Simulation summary

[r2SCAN meta-GGA] monoclinic gallium orthoniobate in C2/m, #12: shortest interatomic distance involving Ga = 1.894 Å